compound, symmetry, system, functional, mean distance from O to 2 W neighbours (for the defect's O) [Å]
2H-WSe2, P63/mmc, "O on Se's site next to Ta on W's site, 2H polytype, at the measured lattice, charge -1, Cs symmetry", HSE06, 2.063